Substitutional Cl on the B site in LaRu<sub>3</sub>B<sub>2</sub> (P6/mmm) (sublattice concentration 1/12) was studied in GGA-PBE, where its lattice parameter along the a axis equals 5.626 angstrom, its lattice constant c equals 3.063 angstrom, its ⟨d⟩ from the doped site to its 6 NNs equals 2.356 angstrom and its ΔV/V (per-atom volumes) equals 2.031 %. The (010) surface of Cd2ZnSeTe2 (Imm2) (4.4 Å film) was studied in r²SCAN, where its nearest-neighbor distance averaged over all atoms equals 2.607 angstrom, its geometric slab thickness excluding atomic radii equals 3.571 angstrom and its minimum atomic pair distance r<sub>min</sub> equals 2.497 angstrom.